Simulation summary

According to HSE06+rVV10 on r²SCAN+rVV10 geometries, single Sr atom on freestanding pristine monolayer PtSe$_2$ in the 1T phase (as adsorbed, periodic sheet model with 48 atoms) has a highest occupied molecular orbital (HOMO) energy with respect to the vacuum on the atom's side of the sheet of -4.18 eV and an ε$_{LUMO}$ relative to E$_{vac}$ on the atom's side of -3.25 eV.
At the PBE0-D3(BJ)/SMD//B3LYP-D4 level, the Si–N bond-breaking reaction between OH⁻ and a cluster mimicking silicon nitride (Si(NHSiH$_3$)(NH$_2$)$_2$-NHSiH$_3$) under aqueous conditions (with 3 extra explicit water molecules and 1 M etchant, via an associative route) (remark: this method missed its lab check; ωB97M-V's Si-N barriers are far below those from measured etch rates) shows a Gibbs energy of activation at 25 °C taken as the largest increase from the reactants or any preceding minimum of 61.6 kJ mol⁻¹ and a decadic logarithm of the Eyring–Polanyi rate per bond in s⁻¹ at 25 °C with etchant at 1 mol dm⁻³ of 2.0.
According to r²SCAN+rVV10, Pca21-phase ZrO$_2$ doped with 6.25% Al and 3.12% Ge (cation-site basis) and containing 1.56% compensating O vacancies (O-site basis) (stress-free, Zr$_{29}$Al$_2$GeO$_{63}$ SQS supercell, one configuration) (remark: the polar phase is strongly distorted) has a crystal volume per cation-sublattice site of 33.48 Å³ and an average anion off-centering along the polar direction, relative to the fluorite sites of 0.193 Å.
At the RPBE on r²SCAN geometries level, silver in an interstitial position (Ag$_\text{i}$) in NNb$_2$ [No. 162] (remark: not checked against measurements) shows an Ag defect formation energy (reference: elemental bulk Ag) of 6.62 eV.
According to r²SCAN+rVV10, the band of the bend of CH bonded to two C and Ru (the 2nd highest in wavenumber of 5 such; one mode per cell) at the reacting site after the step O-H* + RuCp2 → O-Ru(C5H5)* + CpH on α-cristobalite SiO2(101) with 4.9 single silanols per nm² (1.6 nm² cell) (remark: not checked against measurements; the product may have lower forms) has an IR intensity per cell with the field normal to the surface of 0.0 km/mol.
According to r2SCAN meta-GGA, an O atom (bonded to 2 In and 1 Zn; 1.61 Å from the defect) at an O vacancy holding two H (charge +2; as one H on metal and a hydroxyl; the missing O was bonded to 2 In and 2 Zn; nearest metals In at 2.2 Å, In at 2.6 Å, Zn at 2.7 Å, Zn at 3.0 Å and In at 3.8 Å) in amorphous phase of In-Ga-Zn-O with 2:1:2 cation stoichiometry (remark: not checked against measurements; a learned potential made the glass; the structure isn't a minimum in HSE06; without the cell's charged background, about 0.2 eV higher per unit of positive charge; with the core hole its sign may differ) has an O 1s BE shift (initial state only) vs. mean O BE of the defect-free film of -0.34 eV and an initial-state O 1s core-level binding energy shift relative to the same atom in the defect-free structure of 0.21 eV.
At the transition-state theory on PBEsol level, an isolated Rh adatom on one pseudomorphic Rh layer grown on Cu(111) (remark: not checked against measurements; the added element's arrangement is assumed; the prefactor is assumed, and may be tenfold off; only a scale, as the barrier is under 3 kT) shows a hopping rate per path in the easiest direction at 100 °C of 6.7e+11 s⁻¹, a hopping rate per path in the easiest direction at 250 °C of 1.9e+12 s⁻¹ and a hopping rate per path in the easiest direction at 400 °C of 3.6e+12 s⁻¹.
At the rev-vdW-DF2//r²SCAN+rVV10 level, pyridine adsorbed on amorphous HfO2 with 6.7 OH per nm² (molecular adsorbate, areal density 0.84 nm⁻²) (remark: not checked against measurements; one small patch, and a learned potential made the glass) shows an adsorption energy, negative when adsorption is favourable of -1.19 eV.
At the LAK on r²SCAN geometries level, an O atom (neighbours Ga at 1.79 Å (which has 3 O), Zn at 2.06 Å (4 O), In at 2.15 Å (6 O); 2.83 Å from the defect) at an O vacancy (charge +1; the missing O was bonded to 1 In, 1 Ga and 2 Zn; nearest metals Ga at 1.7 Å, In at 2.4 Å, Zn at 2.4 Å, Zn at 2.9 Å and Zn at 3.4 Å) in melt-quenched amorphous InGaZnO$_4$ (quench rate 270 K/ps) (remark: a learned potential made the glass; the structure isn't a minimum in HSE06; this form is never the stable one in HSE06) shows a l = 0 component of the spin population in the atom's PAW augmentation sphere of 0.006 electrons and an α minus β p-electron population in the atom's PAW sphere of 0.077 electrons.
At the r²SCAN+rVV10 level, wurtzite-type ZnO with calcium substituted on 25% of the cation sites (film orientation (0001), +1% biaxial strain, Zn$_{36}$Ca$_{12}$O$_{48}$ simulation cell, one quasi-random structure) shows a mass density ρ of 4.846 g cm⁻³, an ω$_{eff}$,⊥ of the polar phonons (⊥ c) of 389 1/cm and an effective frequency of polar phonons polarized along c of 321 1/cm.
According to r²SCAN+rVV10, a slab model of the tetragonal ZrO$_2$ (110) surface (P42/nmc, free-standing, 6 cation layers) (indexing cell: 3.6 × 3.6 × 5.2 Å, surface substitution: O → 2 Cl, count on each face: 1 per 26 Å² cell) (remark: not checked against measurements; it may have no barrier to the lower form; only metastable) has an avg. Cl bond length (Cl CN = 2, higher-E$_{vac}$ side) of 2.61 Å, an avg. Cl Bader charge (bound to 2 cations, higher-E$_{vac}$ face) of -0.65 e, an avg. O bond length (O CN = 2, higher-E$_{vac}$ side) of 1.90 Å, an avg. O Bader charge (bound to 2 cations, higher-E$_{vac}$ face) of -1.13 e, an avg. O bond length (O CN = 4, higher-E$_{vac}$ side) of 2.21 Å and an avg. O Bader charge (bound to 4 cations, higher-E$_{vac}$ face) of -1.37 e.
According to TASK on r²SCAN geometries, Bi-doped 3C-SiC (F-43m) with 6.25% of the C sites substituted (3.0×10²¹ cm⁻³) (regularly spaced neutral dopants, constrained to the pristine r2SCAN cell, no SO coupling) (remark: not checked against measurements; the valence band edge is ill-defined) has a calculated mean energy of the in-gap impurity band above the valence band maximum of 0.48 eV, a calculated E$_{bottom}$(in-gap impurity band) − E$_V$ of 0.05 eV, a calculated E$_{max}$(in-gap impurity band) − E$_v$ of 0.92 eV, a proportion of in-gap impurity band states occupied by electrons of 100 %, a projection of the in-gap impurity band onto the Bi atom of 31 % and a contribution of the atoms neighboring Bi to the in-gap impurity band of 15 %.